Computed values

| crystal | space group | system | theory | result |
|---|---|---|---|---|
| TaW7 | C2/m | - | DFT-PBEsol | a 10.51 Å; cell length b 8.956 Å; cell length c 2.745 Å; crystal density 19.17 g/cm^3; average nearest-neighbor distance ⟨dNN⟩ 2.722 Å; ∠(a, c) of the conventional cell 100.1 deg |
| Cs2ClBr | P4/mmm, no. 123 | - | HSE06+D3(BJ) | computed direct gap Eg,dir 5.641 eV |
| PtNi2 intermetallic | I4/mmm, no. 139 | - | PET-OMat-S (machine-learned potential) | lowest optical phonon frequency at Γ (imaginary shown as negative) 133.5 cm^-1 |
| SnSiGe2 | I-42d, no. 122 | -3% (001) biaxial strain | DFT-PBEsol | volume 24 Å³/atom |
| SrIn2P2 | P63/mmc | -1.5% uniaxial strain along [0001] | HSE06@PBE | computed direct gap Eg,dir 0.905 eV |
| KBiNb2O6 | I-42m | - | SevenNet-0 (machine-learned potential) | volume 13 Å³/atom |
| TiMo intermetallic | C2/m, no. 12 | - | DFT (LDA) | mean density of states in a window of roughly ±0.2 eV centred on EF 1.200 states/eV per atom; Fermi-surface average of vF 3.463 10⁵ m/s |
| sodium lithium niobium oxide NaLiNb2O6 | R3, no. 146 | - | DFT-PBE | volume 12 Å³/atom |